Computed values

* Cu5InTe4 in P3m1: r²SCAN+rVV10 magnetic moment 0.0 μB per atom